| compound | symmetry | theory | remark | atomic volume [Å3/atom] |
|---|---|---|---|---|
| Co2Fe6Mn | C2/m | r2SCAN meta-GGA | - | 11.8 |
| Ir2RhTi3 | P4/mmm | r2SCAN meta-GGA | - | 14.8 |
| double perovskite ReLa2LiO6 | - | r2SCAN meta-GGA | - | 12.5 |
| Li3K2I5 | C2/m | r2SCAN+rVV10 | - | 33.6 |
| C20H12ClFO2S | P-1 | r2SCAN+rVV10 | - | 10.4 |
| TcCs2BrCl5 | I4mm | r2SCAN+rVV10 | - | 29.9 |
| LiAcAsH | P4/nmm | r2SCAN meta-GGA | - | 19.4 |
| full-Heusler TlNa2Sb | - | r2SCAN+rVV10 | - | 26.2 |
| Cu2Ca3 | Cmc2_1 | r2SCAN+rVV10 | - | 27.3 |
| W3Pt2N | P4132 | r2SCAN meta-GGA | - | 13.5 |
| Zn2Cu4Y3 | C2/m | r2SCAN meta-GGA | - | 18.8 |
| Ca3Sr4 | I4/mmm | r2SCAN meta-GGA | - | 50.4 |
| PaOI | C2/m | r2SCAN+rVV10 | - | 24.4 |
| ZnCrB2O6 | R-3 | r2SCAN+U | - | 8.8 |
| AuLa6Ge2 | Immm | r2SCAN meta-GGA | - | 31.1 |
| GaIrTi | P-62m | r2SCAN meta-GGA | - | 15.0 |
| Sc8La7CaO24 | Pm | r2SCAN meta-GGA | - | 13.2 |
| Sn2CuV | P4/nmm | r2SCAN meta-GGA | - | 18.6 |
| MnRbSbCl6 | P312 | r2SCAN+U+rVV10 | - | 31.0 |
| PdCoCaSi2 | I-4m2 | r2SCAN meta-GGA | - | 16.3 |
| Zn2Ag8Ca | C2/m | r2SCAN meta-GGA | - | 17.7 |
| Y6AlTe5 | C2/m | r2SCAN+rVV10 | - | 28.9 |
| NpSc2CuO8 | C2/m | r2SCAN meta-GGA | Its Cu is formally divalent, but has no moment here. Opposed spins weren't tried, and may lie lower and have a far wider gap, so this state and its values may be false | 12.2 |
| Hf2CoSi2 | C2/m | r2SCAN meta-GGA | - | 15.4 |